Crystal & Case & Theory & Remark & Adsorption energy for molecular (undissociated) adsorption, negative if favorable [eV] \\
\hline
adsorbate-free (010) face of NiSi (Miller indices referred to the Pnma cell with b shortest) & tricarbonyl(trimethylenemethane)ruthenium adsorbed on a full inhibitor layer of aniline (bound by aniline → C6H6N* + H*; 2.7 per nm²), slab cell with a surface area of 1.13 nm² & optB88-vdW//r2SCAN+rVV10 & not checked against measurements; the slab has a lower form & -0.97 \\